Simulation summary

| crystal | symmetry | measured | functional | DMC atomization energy per atom [eV/atom] |
|---|---|---|---|---|
| barium tetragermanate-type BaSi₄O₉ | P321, trigonal | - | diffusion Monte Carlo on cohesion (with LDA's fixed nodes) | 6.38 |
| Y₆MgSi₂S₁₄ | P3, trigonal | - | diffusion Monte Carlo on cohesion (with LDA's fixed nodes) | 5.38 |
| Ba4SrO5 | R-3m | - | diffusion Monte Carlo on cohesion (with LDA's fixed nodes) | 5.06 |
| lithium sulphide | P6₃/mmc, hexagonal | Li2S (Fm-3m): cohesive energy 247.9 kcal/mol (experimental atomization energy per formula unit) | diffusion Monte Carlo on cohesion (with LDA's fixed nodes) | 3.46 |
| NaP4N7 | C2/c | - | diffusion Monte Carlo on cohesion (with LDA's fixed nodes) | 4.61 |
| calcium pyroantimonate | Imma, orthorhombic | - | diffusion Monte Carlo on cohesion (with LDA's fixed nodes) | 5.06 |
| Na2LiAlF6 | P21/c | - | diffusion Monte Carlo on cohesion (with LDA's fixed nodes) | 4.755 |
| scandium trifluoride | Pm3̄m, cubic | cohesive energy 5.86 eV per atom (heats of formation) | diffusion Monte Carlo on cohesion (with LDA's fixed nodes) | 5.92 |
| Ca₅P₈ | C2/m, monoclinic | - | diffusion Monte Carlo on cohesion (with LDA's fixed nodes) | 3.77 |
| ScCl3 | C2/m | ScCl3 (R-3): cohesive energy 4.45 eV per atom (heats of formation) | diffusion Monte Carlo on cohesion (with LDA's fixed nodes) | 4.43 |
| Ca₂SbH | Cmcm, orthorhombic | - | diffusion Monte Carlo on cohesion (with LDA's fixed nodes) | 3.16 |
| SiSeS | Ima2, orthorhombic | - | diffusion Monte Carlo on cohesion (with LDA's fixed nodes) | 4.03 |
| orthorhombic calcium dihydride | - | cohesive energy 2.75 eV per atom | diffusion Monte Carlo on cohesion (with LDA's fixed nodes) | 2.84 |
| β-strontium carbodiimide | R3̄m, rhombohedral | - | diffusion Monte Carlo on cohesion (with LDA's fixed nodes) | 5.69 |
| calcium magnesium nitride | P3̄m1, trigonal | - | diffusion Monte Carlo on cohesion (with LDA's fixed nodes) | 3.89 |
| Mg₄SiS₆ | Cc, monoclinic | - | diffusion Monte Carlo on cohesion (with LDA's fixed nodes) | 4.04 |
| scheelite zirconium orthogermanate | - | - | diffusion Monte Carlo on cohesion (with LDA's fixed nodes) | 6.36 |
| Sr₃MgSb₂O₉ | P3̄m1, trigonal | - | diffusion Monte Carlo on cohesion (with LDA's fixed nodes) | 5.07 |
| Sb2Te3 | Pnma | Sb2Te3 (R-3m): cohesive energy 2.53 eV per atom (heats of formation) | diffusion Monte Carlo on cohesion (with LDA's fixed nodes) | 2.562 |
| BeAl₂SiN₄ | Pc, monoclinic | - | diffusion Monte Carlo on cohesion (with LDA's fixed nodes) | 5.80 |
| calcium dioxide | I4/mmm, tetragonal | - | diffusion Monte Carlo on cohesion (with LDA's fixed nodes) | 4.46 |
| CsHS₂O₇ | P1̄, triclinic | - | diffusion Monte Carlo on cohesion (with LDA's fixed nodes) | 4.04 |
| As₂TeSe₂ | C2/m, monoclinic | - | diffusion Monte Carlo on cohesion (with LDA's fixed nodes) | 2.64 |
| NaSrBr₃ | R3̄, rhombohedral | - | diffusion Monte Carlo on cohesion (with LDA's fixed nodes) | 3.59 |